Q: What does DFT-PBEsol give for gallium-site cadmium (Cd_Ga) (3-fold site) in Ga2B5N6As in Cm (site fraction 1/6)?
A: The near-Fermi-level density of states (DOS, window half-width ≈ 0.4 eV) is 0.018 states/eV per atom.